Calculated properties

Calculations on rhombohedral CdHg3Zn3Te7 (cadmium mercury zinc telluride) [#160] (under biaxial strain of +1.2% in the (0001) plane) with r2SCAN yield a lattice strain Δd/d0 of the (0001) planes of -0.831 %. Calculations on ZrTiVN3 [P3m1] (+0.8% biaxial strain in the (0001) plane) with r2SCAN yield a lattice strain Δd/d0 of the (0001) planes of -0.650 %. With r2SCAN, we obtain for Ga5Al2P3Sb4 [R3m] (+1% biaxial strain in the (0001) plane) a lattice strain Δd/d0 of the (0001) planes of -0.453 %. Calculations on hexagonal TiCrP (titanium chromium phosphide) [#189] (under biaxial strain of +2.4% in the (0001) plane) with r2SCAN yield a lattice strain Δd/d0 of the (0001) planes of -1.749 %. Calculations on hexagonal F4O2Os [#169] (under biaxial strain of +1% in the (0001) plane) with r2SCAN+D3(BJ) yield a lattice strain Δd/d0 of the (0001) planes of -0.315 %. With HSE06, we obtain for delafossite CuO2Sc [#166] (under biaxial strain of +3% in the (0001) plane) a lattice strain Δd/d0 of the (0001) planes of -1.502 %. Calculations on hexagonal intermetallic TaWIr6 [#187] (under biaxial strain of -1% in the (0001) plane) with r2SCAN yield a lattice strain Δd/d0 of the (0001) planes of 0.634 %. With PBEsol, we obtain for rhombohedral MnS2Te [#166] (under biaxial strain of +1% in the (0001) plane) a lattice strain Δd/d0 of the (0001) planes of -0.534 %.